Formula, System, Theory, Remark, Result
[-111] symmetric tilt GB Σ21(541) of FCC aluminum, -, DFT-PBEsol, the same calculation in r2SCAN missed its lab check, grain boundary energy 0.503 J/m²
dicobalt hexacarbonyl tert-butylacetylene adsorbed on bare monoclinic ZrO2(-111), "coverage 0.75 per nm², intact", r2SCAN+rVV10, "at best metastable, as a reacted form is lower in r2SCAN+rVV10", shortest bond from adsorbate O to surface Zr 2.22 Å; shortest bond from adsorbate C to surface O 1.32 Å; largest change in Co-C bond length on adsorption 0.140 Å; largest change in C-O bond length on adsorption 0.131 Å; largest change in Co-Co bond length on adsorption 0.029 Å
otherwise H-covered Si(001)-2×1 with rebonded SB steps, "reaction Ga(CH3)3(g) → Ga(CH3)2* + CH3* (dissociative adsorption) at the two atoms of the upper terrace's last dimer (bare Si and bare Si), 4.73 nm² cell", HSE06-D3(BJ)//r2SCAN+rVV10 with a ωB97M-V cluster correction, not checked against measurements; a bare dimer is flat rather than buckled in some state, adsorption energy before reaction (negative if bound) -0.68 eV; reaction energy (from the separated reactants to the product) -2.87 eV
decomposition of surface-bound SiHOH to surface-bound OH and SiH on silicon-terminated tetragonal MoSi2(112), -, rev-vdW-DF2, this method missed its lab check, activation barrier from the adsorbed reactant 0.38 eV